Computed values

crystal; symmetry; theory; remark; top optical phonon [cm-1]
Sc3CoAl3Ge2; P-62m, No. 189; HSE06; without LO-TO splitting; 387
BaSrBi2O2Se3; Cm; r2SCAN; without LO-TO splitting; 549